Simulation summary

According to DFT-r2SCAN, MnPd2Ga (space group I4/mmm) has a DOS within ~0.2 eV of EF of 0.427 states/eV per atom, an average electron speed at the Fermi level of 5.708 10⁵ m/s, a spin polarisation near the Fermi level of -17.69 % and a maximum atom-resolved spin moment of 3.954 Bohr magnetons.
According to PBEsol+DMFT, RhNi2Cu5 (space group C2/m) has a maximum long-time d-shell magnetic moment in the paramagnetic phase of 0.296 Bohr magnetons, a maximum instantaneous local moment of a d shell of 1.148 Bohr magnetons and a quasiparticle mass renormalization of 1.610.
According to rev-vdW-DF2, W2CrS4Se2 (space group P3m1) has a V/N of 18.8 Å³/atom.
According to DFT-PBEsol, Cd2SiGeO6 (space group R3) has a theoretical band gap of 2.00 eV.